Computed values

Formula  Symmetry  Case  Method  Remark  Result
GeSi3  No. 12  pressurized to 3 GPa  GGA-PBEsol  -  volume 20 Å³ per atom
Pb2ScPS6  No. 225  pressurized to 4 GPa  GGA-PBEsol  -  lattice constant a 9.207 Å; density 5.809 g/cm³; mean distance to the nearest neighbour 2.423 Å; shortest distance from Sc to its first shell of neighbours 2.418 Å; longest distance from Sc to its first shell of neighbours 2.418 Å; change in volume -4.718 %
RbLiSr2Cl6  P4/mmm  at 3 GPa  PW91  doubtful  hole mass (harmonic mean over directions) 2.916 m_e
GaBAsP  R3m  +0.75% uniaxial strain along [1-100]  DFT-LDA  -  calculated smallest direct gap 1.124 eV
Ni2Pt  No. 139  -  TPSS  -  density of states within about 0.2 eV of the Fermi level 1.403 states/eV per atom; mean Fermi velocity 3.025 10⁵ m/s; spin polarisation near the Fermi level -69.55 %; largest spin moment on one atom 0.728 μB
InSc2YN4  No. 166  -  GGA-PBEsol  -  static dielectric constant 52
Rh3Cr  No. 221  -  DFT-LDA  -  density of states within about 0.2 eV of the Fermi level 0.894 states/eV per atom; mean Fermi velocity 4.797 10⁵ m/s; spin polarisation near the Fermi level 40.46 %; largest spin moment on one atom 1.458 μB
TiMo2N3  No. 10  -  GGA-PBE  -  density 7.809 g/cm³; mean distance to the nearest neighbour 2.121 Å; lattice constant a 5.312 Å; lattice constant b 2.968 Å; lattice constant c 7.604 Å; β of the conventional cell 91.37 °
NbScMg4O8  No. 82  -  GGA-PBE  -  electron effective mass 0.62 electron masses
AuPtLa2  No. 38  under +3.6% shear between [010] and [100]  AM05  -  density of states within about 0.2 eV of the Fermi level 0.806 states/eV per atom; energy relative to the unstrained cell 4.238 meV/atom; shear stress 1.489 GPa
Ta2W3CN4  P-6m2  -  PET-OMat-S (machine-learned potential)  -  shear modulus (Hill average) 146.7 GPa; Young's modulus (Hill average) 384.1 GPa; elastic constant C11 579.6 GPa; elastic constant C12 188.1 GPa; elastic constant C13 222.2 GPa; elastic constant C33 596.0 GPa
WZrO5  No. 107  -  HSE06@PBE  -  calculated band gap 3.2 eV